Computed values

* rhombohedral intermetallic Au4In5Sn3 in R3m, no. 160: DFT (PBEsol) N(E) within ~0.4 eV of E_F 0.351 states/eV per atom, polycrystalline shear modulus in the Voigt-Reuss-Hill approximation 20.53 GPa, VRH Young's modulus 56.34 GPa, elastic tensor component C11 101.1 GPa, elastic tensor component C12 57.71 GPa, elastic tensor component C13 61.36 GPa
* hexagonal intermetallic CrIr in P-6m2, no. 187, Pd_Ir center, 1 out of 18: r²SCAN+rVV10 N(E) within ~0.4 eV of E_F 0.899 states/eV per atom
* orthorhombic PtSi in Pnma, Mo substituting for Pt, 1 in 16: HSE06 hybrid DFT N(E) within ~0.4 eV of E_F 0.196 states/eV per atom
* triclinic Se4TeV in P-1, no. 2: r²SCAN+D3(BJ) N(E) within ~0.4 eV of E_F 0.379 states/eV per atom